Simulation summary

Fr2Cu3FeF12 (space group #12) by r2SCAN+U => iron site moment 4.01 μ_B
Pt2Ge3 (space group P21/m) by r2SCAN => second-order elastic constant C11 189 GPa, second-order elastic constant C12 96.4 GPa, second-order elastic constant C13 94.8 GPa, second-order elastic constant C22 123 GPa, second-order elastic constant C23 117 GPa, second-order elastic constant C33 211 GPa
Ba3ScNp2O9 (space group #8) by r2SCAN+U => average atomic basin volume of barium from Bader analysis 23.8 Å³, average atomic basin volume of scandium from Bader analysis 8.4 Å³, average atomic basin volume of neptunium from Bader analysis 15.1 Å³, average atomic basin volume of oxygen from Bader analysis 14.5 Å³
Sc2Zn3Ge (space group #69) by r2SCAN => electric field gradient Vzz at Ge 2.96 ×10²¹ V/m², EFG asymmetry parameter η at the Ge site 0.08, unsigned quadrupole coupling constant (QCC) of Ge 14.0 MHz, highest ν_NQR(Ge) 2.33 MHz